DFT results

1. iodine trioxide (P1̄): r2SCAN+D4 density ρ 5.36 g/cc, E_hull (compound itself excluded from the hull) 116 meV atom⁻¹